tetragonal LuPb2 in #139 by r2SCAN meta-GGA => theoretical E_g (with SOC) 0.00 eV
orthorhombic V6PtAl5 in #71 by r2SCAN meta-GGA => theoretical E_g (with SOC) 0.00 eV
orthorhombic WPd3 in #59 by r2SCAN meta-GGA => theoretical E_g (with SOC) 0.00 eV
monoclinic NiSnSe4 in #12 by HSE06 hybrid DFT => theoretical E_g (with SOC) 0.00 eV
YTaN2 in P63/mmc by HSE06 hybrid DFT => theoretical E_g (with SOC) 0.00 eV
CaIr2In7 in I4/mmm by r2SCAN meta-GGA => theoretical E_g (with SOC) 0.00 eV
monoclinic Ti4PdBi in #12 by r2SCAN meta-GGA => theoretical E_g (with SOC) 0.00 eV
tetragonal La2Ir3ZnGa4 in #115 by r2SCAN meta-GGA => theoretical E_g (with SOC) 0.00 eV
MoRhPt2 in I-4m2 by r2SCAN meta-GGA => theoretical E_g (with SOC) 0.00 eV
orthorhombic Sr2AuSn3 in #69 by r2SCAN meta-GGA => theoretical E_g (with SOC) 0.00 eV
hexagonal AuIn3Ga3Ge2 in #189 by r2SCAN meta-GGA => theoretical E_g (with SOC) 0.00 eV
RhSnS3 in P21/m by HSE06 hybrid DFT => theoretical E_g (with SOC) 0.00 eV